Computed values

Formula  Symmetry  Functional  Remark  Alloy formation energy referenced to the P63/mmc phases of beryllium and hafnium [meV per atom]
Be<sub>7</sub>Hf  #187  DFT-r2SCAN  doubtful: it includes the strain energy of another functional's geometry  288.5